Computed values

Compound	Space group	Case	Functional	Result
AgAuCr₂Pd₄	No. 139	-	optB86b-vdW	electronic DOS in a window of about ±0.4 eV centered on the Fermi energy 0.908 states/eV per atom; electron spin polarization in an energy window around E_F 69.89 %; maximum atom-resolved spin moment 3.308 Bohr magnetons
NbS₆Se₂W₃	No. 44	neutral S vacancy (V_S) (next to 1 Nb and 2 W), 24-atom cell	GFN1-xTB (tight binding)	electronic DOS in a window of about ±0.4 eV centered on the Fermi energy 0.242 states/eV per atom
CoIrZr₂	No. 166	neutral antisite Co on the Zr sublattice (Co_Zr), 32-atom cell	PBEsol	electronic DOS in a window of about ±0.4 eV centered on the Fermi energy 0.778 states/eV per atom; electron spin polarization in an energy window around E_F -4.79 %; total spin magnetic moment of the cell 1.492 Bohr magnetons; maximum atom-resolved spin moment 1.346 Bohr magnetons
Ni2AuGa	P4/mmm	neutral Au-on-Ni antisite, 32-atom cell	PBEsol	electronic DOS in a window of about ±0.4 eV centered on the Fermi energy 0.399 states/eV per atom
GeNiTi	No. 129	-	r²SCAN-L	electronic DOS in a window of about ±0.4 eV centered on the Fermi energy 0.574 states/eV per atom
CrPd14Ga	P4/mmm	neutral B interstitial, 32-atom cell	PBEsol	electronic DOS in a window of about ±0.4 eV centered on the Fermi energy 1.099 states/eV per atom; electron spin polarization in an energy window around E_F 16.84 %; maximum atom-resolved spin moment 2.709 Bohr magnetons
Ca₂InPd₄Sb₃	No. 115	-	r²SCAN+rVV10+SOC	electronic DOS in a window of about ±0.4 eV centered on the Fermi energy 0.467 states/eV per atom
AuPdSb₄	No. 123	-	HSEsol	electronic DOS in a window of about ±0.4 eV centered on the Fermi energy 0.327 states/eV per atom